{"formula": "gallium bismuth antimonide Ga2BiSb", "sg": "P-4m2", "case": "P-4m2 configuration, 67% heteroatomic pairs", "xc": "HSE06", "remark": "doubtful: it includes the strain energy of another functional's geometry", "energy per atom referenced to the P-4m2-ordered phase with 17% unlike pairs [meV/atom]": 0.217}